Calculated properties

Formula, Symmetry, System, Functional, Magnetization M [Bohr magnetons per atom]
TiCo2Al2, "I4/mmm, #139", -1% biaxial strain in the (001) plane, PBE, 0.52